With rev-vdW-DF2, we obtain for SiN(C(CH3)(NCH3))(CH3) on a (111)-oriented Rh surface a shortest N–Rh bond length between adsorbate and surface of 2.12 Å, a shortest Si–Rh bond length between adsorbate and surface of 2.24 Å, a longest C-N bond length in the adsorbate of 1.47 Å, a carbon–carbon bond length in the adsorbate of 1.51 Å and a r(N–Si) within the adsorbate of 1.77 Å.